According to HSE06 hybrid DFT, the Ca_Al-Y_Al complex in AlN (aluminium nitride) (charge +1, spin 1, about Cs symmetry, nucleus: Ca with 5 N at 2.19 to 2.69 Å, part of the defect, 2.21 Å from the atom with the most spin) (remark: the isotropic part lacks core polarization) has a smallest principal ⁴³Ca hyperfine interaction constant by absolute value of -16.0 MHz, an intermediate-magnitude principal value of the ⁴³Ca hyperfine tensor of -22.2 MHz and a ⁴³Ca principal hyperfine constant A3 (largest in magnitude) of -31.1 MHz.
At the HSE06 hybrid DFT level, Ca on Ga's site next to Mn on Ga's site in wurtzite GaN (space group P63mc) (charge 0, spin 3/2, about Cs symmetry, nucleus: Ca with 4 N at 2.21 to 2.29 Å, part of the defect, 3.17 Å from the atom with the most spin) (remark: the isotropic part lacks core polarization) shows a smallest principal ⁴³Ca hyperfine interaction constant by absolute value of -0.52 MHz, an intermediate-magnitude principal value of the ⁴³Ca hyperfine tensor of -0.73 MHz and a ⁴³Ca principal hyperfine constant A3 (largest in magnitude) of -0.91 MHz.